Computed values

Compound & Symmetry & Functional & Magnetic moment [μB/atom] \\
\hline
CrP4 & C2/c & AM05 & 0.00 \\